DFT results

With DFT-LDA, we obtain for RhIn4 (P4/mmm) (remark: without LO-TO splitting) a top zone-centre optical mode of 195 cm-1.
Calculations on Te substituting for Ga in hexagonal InGaO3 (P63/mmc) (12.5% Te) with DFT (PBEsol) (remark: doubtful: the cell isn't fully relaxed) yield a total spin moment ms of the cell of 0.000 Bohr magnetons and a maximum local spin moment of 0.000 Bohr magnetons.
With r2SCAN meta-GGA, we obtain for a neutral S vacancy (site 1 of 3) in a sheet of TaWS3Se (36-atom cell) a N(E) within ~0.4 eV of EF of 0.454 states/eV per atom.
With r2SCAN+SOC, we obtain for the (100) CuAg surface (P4/nmm, #129) (8.5 Å thick film) a N(E) within ~0.2 eV of EF of 0.296 states/eV per atom.
Calculations on the (001) AlW₅Ta₆ surface (Immm, #71) (6.8 Å thick film) with r2SCAN meta-GGA yield a N(E) within ~0.2 eV of EF of 0.855 states/eV per atom.
Calculations on NiCoB₂ (C2/m, #12) with PET-OMat-S (machine-learned potential) yield a G_VRH of 122.9 GPa, an E_Hill of 320.7 GPa, a Hill-averaged Poisson ratio of 0.305, a longitudinal wave speed cL in a polycrystal of 7.740 km s⁻¹, an isotropic aggregate VS of 4.101 km s⁻¹ and an elastic-constant Debye temperature TD of 684.8 K.
Calculations on Sn substituting for P in AlPO4 (Cmcm) (1 in 8) with HSE06 hybrid DFT yield a substitution energy of 7.73 eV.
With r2SCAN meta-GGA, we obtain for Ga₄HgAs₄S (R3m, #160) a formation energy per atom of -0.42 eV/atom.